Computed values

TM predicts that In$_{6}$OsFe [Pmn2$_{1}$] (remark: doubtful: it includes the strain energy of another functional's geometry) has an energy of mixing from OsIn3 and FeIn3 in the P42/mnm structure of 2.217 meV/atom. DFT (r2SCAN) gives O-site Cl (Cl$_\text{O}$) (site 2 of 8) in AlGa$_{3}$SiO$_{8}$ [Cm] (1 out of 16) a lattice constant a of 12.52 Å, a lattice constant b of 2.942 Å, a lattice constant c of 9.221 Å, a mean distance from the doped site to its 3 nearest neighbours of 2.299 Å and a change in volume per atom of 7.798 %. DFT (r2SCAN) gives a neutral Zn antisite on the Ti site (Zn$_\text{Ti}$) (site 2 of 4) in In$_{2}$ZnTi$_{9}$ [P4/mmm] (24-atom supercell, referenced to the pure elements) a formation energy of 0.13 eV. DFT-PBEsol gives LaGe$_{5}$ [Immm] a density of states within about 0.4 eV of the Fermi level of 0.420 states/eV per atom.